First-principles data

Q: What does ωB97M-V//ωB97X-D3(BJ) give for the loss of neutral Cr from gas-phase Cr(C₆H₆)⁺ to give C₆H₆⁺ (remark: not checked against measurements; unsure, as CCSD(T) disagrees)?
A: The dissociation energy at 0 K is 4.12 eV.

Task: estimate the ωB97M-V//ωB97X-D3(BJ) result for the gas-phase dissociation VH(vinyl)3⁻ (rearranged) → VH(vinyl)2 + C2H3⁻ (remark: not checked against measurements; unsure, as CCSD(T) disagrees).
Answer: dissociation energy at 0 K 3.47 eV

Q: What does ωB97M-V//ωB97X-D3(BJ) give for the gas-phase dissociation Hf(CF3)(NMe2)3⁻ → Hf(NMe2)3 + CF3⁻ (remark: not checked against measurements; the ion is at best metastable; a dipole-bound anion wouldn't show in this basis)?
A: The dissociation energy at 0 K is 1.88 eV.

Task: estimate the ωB97M-V//ωB97X-D3(BJ) result for the gas-phase dissociation MoCl5(hmds)⁻ → MoCl5⁻ + hmds (hmds: bis(trimethylsilyl)amido) (remark: not checked against measurements; far from the other functionals; the double hybrid and the other functionals disagree).
Answer: dissociation energy at 0 K 1.39 eV